DFT results

* bare CoSi2(111), ending in a Si-Co-Si trilayer, surface Co atom (bonded to 7 Si, and to In of the adsorbate; 0.5 Å below the adsorbate-free surface's top heavy atom) beside intact adsorbed InCl3, coverage 0.91 per nm²: r²SCAN ΔSCF on r²SCAN+rVV10 geometries (remark: its lab check passed, but had no case like this; its calibration, in a metal, may not carry over; at best metastable, as a reacted form is lower) core-level Co 2p3/2 binding energy (from the Fermi level, calibrated to one measured line) 778.54 eV